Task: estimate the PBE+D4 result for ordered Mg0.6Zn0.4O (No. 12) (-0.8% biaxial strain parallel to (001)).
Answer: calculated minimum vertical band gap 2.633 eV

Task: estimate the PET-OMat-S (machine-learned potential) result for In4PAs3 (Pmm2) (+3.6% biaxial strain in the (001) plane, other dimensions held).
Answer: strain energy per atom 23.80 meV atom⁻¹ and average in-plane normal stress (+ tensile, − compressive) 3.381 GPa

Q: What does GGA-PBEsol give for ordered MgSn0.25Ge0.25Si0.5N2 (No. 1)?
A: The calculated minimum vertical band gap is 2.952 eV.

Q: What does MACE-MPA-0 (machine-learned potential) give for CdLiH2 (No. 123)?
A: The atomic volume is 12.2 Å^3/atom.

Task: estimate the GGA-PBEsol result for TaSiGe (F222).
Answer: atomic volume 15.2 Å^3/atom

Task: estimate the PBE+D3(BJ) result for GaAlSe3 (Cm).
Answer: hole effective mass mh* harmonically averaged over directions 0.759 m_e

Q: What does GGA-PBE give for HfZr2TiN4 (Imm2)?
A: The atomic volume is 11.4 Å^3/atom.

Q: What does AM05 give for VFeBi (F-43m)?
A: The hole effective mass mh* harmonically averaged over directions is 1.069 m_e, the G_VRH is 29.94 GPa, the E_Hill is 84.46 GPa, the elastic stiffness constant C11 is 269.5 GPa and the elastic stiffness constant C12 is 101.1 GPa.

Q: What does HSE give for TiRuHf2O8 (No. 21)?
A: The maximum site-projected spin moment is 1.212 μ_B.

Task: estimate the GGA-PBEsol result for ordered Ta0.2Nb0.8P (No. 187).
Answer: calculated E_gap 0.00 eV

Task: estimate the GGA-PBEsol result for delta1-MoN (-3% biaxial strain parallel to (10-10), zero out-of-plane strain).
Answer: average nearest-neighbor distance ⟨dNN⟩ 2.114 Å, minimum first-shell distance around N 2.114 Å and maximum distance from N to its first-shell neighbors 2.132 Å

Task: estimate the GGA-PBE result for TiNiGe (Pnma).
Answer: atomic volume 14.1 Å^3/atom

Q: What does PW91 give for Sc3YIn2Al3N9 (P31m)?
A: The calculated minimum vertical band gap is 2.001 eV.

Task: estimate the GGA-PBE result for GeZr2O6 (No. 5).
Answer: atomic volume 21.6 Å^3/atom

Task: estimate the GFN1-xTB (tight binding) result for GeSi2N4 (R3m) (-3% uniaxial strain along [0001]).
Answer: atomic volume 9.3 Å^3/atom

Task: estimate the GGA-PBEsol result for ordered Hf0.5Ti0.5VSi2 (No. 6).
Answer: ρ 6.417 g/cm^3, average nearest-neighbor distance ⟨dNN⟩ 2.458 Å, unit-cell parameter a 4.940 Å, b 3.648 Å, cell length c 6.327 Å and interaxial angle β in the conventional cell 90.64 degrees